compound & system & method & remark & result \\
\hline
hydroxylated hexagonal La2O3(0001), with 10.0 OH per nm² & band of the Hf-O stretch of OH bonded to Hf and two La (mixed with the skeletal bend at La bonded to eight O; one mode per cell) at the reacting site before the step O-HfCl3* + H2O → O-HfCl2(OH)* + HCl (earlier: HfCl4 binds at O-H and loses Cl as HCl), 1.2 nm² cell & rev-vdW-DF2 & not checked against measurements; one of several forms of this termination & absolute IR intensity A per cell (E-field perpendicular to the surface) 1.7 km/mol \\
amorphous InGaZnO4 generated with a cooling rate of 3 K/ps & H on metal at an O vacancy holding two H (charge +2) & r²SCAN & such values missed their lab check, which had only other elements; a learned potential made the glass; some sites include a lasting rearrangement of the glass & magnitude of the ²H NQCC C_Q, 8-site average 0.058 MHz; magnitude of the ²H NQCC C_Q, lowest of 8 sites 0.029 MHz; ²H nuclear quadrupole coupling constant C_Q (absolute value, maximum over 8 sites) 0.079 MHz; SD (1σ) of abs(C_Q) for ²H over 8 sites 0.016 MHz \\
bilayer of GaSe-type Ga2SSe (Se-Ga-Ga-S from the bottom) on HfS2 in AbC BccB stacking & anion positions in capital letters, lowest plane first, strained to remove the lattice mismatch & r2SCAN+rVV10 & not checked against measurements & energy relative to AbC AbbA stacking 8.52 meV per unit cell; interlayer gap Δz between the interfacial atomic planes 3.241 angstrom; electrostatic potential difference (vacuum above minus vacuum below) -189.6 mV; wavenumber of the rigid-layer shear mode 12.1 cm^-1; LB mode frequency (rigid-layer approximation) 28.5 cm^-1; transferred electron density Δn (bottom layer → top layer) -0.86 ×10¹² cm⁻² \\
the aqueous reaction CH3C(O)OOH + SiH2(OH)(SiH3) → CH3COOH + SiH(OH)2(SiH3) & undissociated molecules at 1 mol/L in pure water, no explicit solvent & r2SCAN-D4/SMD//B3LYP-D4 & checked against only a few measurements & reaction Gibbs energy Δ_rG at 25 °C -425.7 kJ mol⁻¹ \\
one F atom replacing one O atom in amorphous In-Ga-Zn oxide (In:Ga:Zn atomic ratio 4:1:1) & O site originally coordinated by Ga (1.82 Å) and two In (2.11 and 2.17 Å) & r²SCAN & a learned potential made the glass; not checked against measurements; one site in one model & Fermi level, counted upwards from the conduction band minimum, at which the ion takes two electrons and parts into a neutral O vacancy and a distant ion (charge +1) 0.87 eV \\
β-Si3N4(0001) functionalized with NH2 at 6.0/nm² and NH at 6.0/nm² & band of the Hf-N stretch of NH2 bonded to Hf (mixed with the motion of the slab's own bonds; one mode per cell) at the reacting site after the step N-H* + N-Hf(NH2)3* → (N)2Hf(NH2)2* + NH3 (earlier: HfCl4 binds at N-H and loses Cl as HCl, then NH3 replaces the grafted group's Cl with NH2, releasing HCl (three times)), in-plane cell area of 1.5 nm² & r2SCAN+rVV10 & such values missed their lab check in r2SCAN+rVV10; the product may have lower forms; less sure, as it couples to atoms that were held & harmonic normal-mode frequency 578 cm^-1 \\
scandium grain-boundary diffusion along the CSL Σ5 (310)[001] symmetric tilt boundary in face-centred cubic rhodium & - & r²SCAN & this method missed its lab check & segregation energy referenced to the solute's lowest-energy site in bulk Rh (negative values favor segregation) -0.77 eV \\
amorphous HfO2 film on amorphous In2O3 & In atom (bonded to 6 O at 2.12 to 2.23 Å; 3.8 Å from the defect's centre; 2.1 Å into the amorphous In2O3 from the interface) at an In vacancy with added 3 H (charge 0; 3.4 Å into the amorphous In2O3 from the interface) in a stack & HSE06 & one small model of the interface; includes a wider rearrangement of the stack & net charge on In from ground-state IAO population analysis 1.20 e \\